## (0001) surface of β-Si3N4 with NH2 and NH coverages of 6.0 and 6.0 nm⁻², surface N atom (bonded to 2 H, and to C of the adsorbate; 1.7 Å above the adsorbate-free surface's top heavy atom) beside reacted MeCHO (turned into C2H6NO (with NH2 from the slab, on Si)), at a coverage of 0.67/nm²
r2SCAN+rVV10 results
remark: other products may be lower
shortest N–H bond: 1.01 Å
longest N–H bond length: 1.02 Å
d(N–C_ads): 1.44 Å